## Ga4SnSb2Se [I-42m, No. 121]
G0W0 with spin-orbit coupling results
theoretical band gap: 0.49 eV

## Al3SiP2ON7 [Pm, No. 6]
DD-r²SCANH results
theoretical band gap: 5.21 eV

## PbSbSeSF [C2/m, No. 12]
HSE06+D3 results
theoretical band gap: 1.35 eV

## Zn2Pt3O8 [C2/m, No. 12]
HSE06 results
theoretical band gap: 2.66 eV

## ZrPtGe [F-43m, No. 216]
HSE06 results
theoretical band gap: 1.58 eV

## Sn4AsSe3 [R-3m, No. 166]
r²SCAN+rVV10 results
theoretical band gap: 0.00 eV

## ordered HgTa0.5Nb0.5O3 [P3, No. 143]
HSE06 results
theoretical band gap: 3.24 eV

## AlBO3 [P-62c, No. 190]
GW (G0W0 from r²SCAN) results
theoretical band gap: 9.62 eV

## Cs2Lu4Ga4Hf4O21 [P3, No. 143]
r²SCANh results
theoretical band gap: 4.70 eV

## LaF2 [P63/mmc, No. 194]
HSE06+D3 results
theoretical band gap: 1.73 eV

## Zn2(BF4)As [Cc, No. 9]
HSE06 results
theoretical band gap: 3.59 eV

## SrO3 [Aea2, No. 41]
HSE06 results
theoretical band gap: 4.48 eV

## MgGe3Te4 [R3m]
HSE06 results
theoretical band gap: 0.73 eV

## Mn3ScO6 [Ia-3, No. 206]
HSE06 results
theoretical band gap: 3.09 eV

## ordered Cs2Si2Te1.5Se3.5 [Cc, No. 9]
HSE06 results
theoretical band gap: 2.94 eV

## Tl3CuO2 [P41212, No. 92]
r²SCAN+U results
theoretical band gap: 1.08 eV